Computed values

- silver zinc gallium sulfide (AgZnGaS3) (space group Cm), +1% biaxial strain in the (001) plane: HSE calculated min. direct gap 1.928 eV
- CdTeMoO6 (space group P-421m), +3% uniaxial strain along [110], other dimensions held: HSE calculated min. direct gap 4.447 eV; vs measured: unstrained CdTeMoO6 (tetragonal, P-421m): band gap 3.59 eV